Simulation summary

CoNiGeSi (010) surface in Pmc2₁, No. 26, 11.6 Å thin film by PET-OMat-S (machine-learned potential) → surface formation energy 1.88 J/m2
arsenopyrite-type RuSbS (001) surface, 8.6 Å thin film by DFT (PBEsol) → surface formation energy 1.28 J/m2
ZrSiC₂ (112̄0) surface in R3m, No. 160, 8.2 Å thin film by DFT (r2SCAN) → surface formation energy 1.38 J/m2
Y₂ScInN₄ (010) surface in Cm, No. 8, 5.1 Å thin film by PET-MAD-S 1.6 (machine-learned potential) → surface formation energy 2.52 J/m2
Li₂PtSb (110) surface in F4̄3m, No. 216, 18.0 Å thin film by DFT (PBE) → surface formation energy 0.61 J/m2
ZnSiN₂ (112̄0) surface in P3m1, No. 156, 4.6 Å thin film by SevenNet-l3i5 (machine-learned potential) → surface formation energy 1.25 J/m2
Ag₂Cd (001) surface in Immm, No. 71, 9.0 Å thin film by DFT (PBE) → surface formation energy 0.82 J/m2
SiGe₂N₄ (010) surface in P2₁/m, No. 11, 6.0 Å thin film by optB88-vdW (remark: doubtful: it includes the strain energy of another functional's geometry) → surface formation energy 2.34 J/m2
θ-Al₂O₃ (100) surface, 22.9 Å thin film by MACE-MPA-0 (machine-learned potential) → surface formation energy 0.63 J/m2; vs experimental value: Al2O3 (phase not stated): mean surface energy = 0.905 J/m² (face)
rock-salt NaCl in Fm-3m, (110) surface, 6.0 Å film by PBE+D3 (remark: doubtful: it includes the strain energy of another functional's geometry) → surface formation energy 0.50 J/m2; vs experimental value: NaCl (Fm-3m): surface energy = 0.3 J/m² (single crystal)
PtNiSi₂ (100) surface in Pmn2₁, No. 31, 5.3 Å thin film by DFT (PBEsol) → surface formation energy 1.85 J/m2
LaScSi in I4/mmm, (100) surface, 4.3 Å film by WC (remark: doubtful: it includes the strain energy of another functional's geometry) → surface formation energy 1.24 J/m2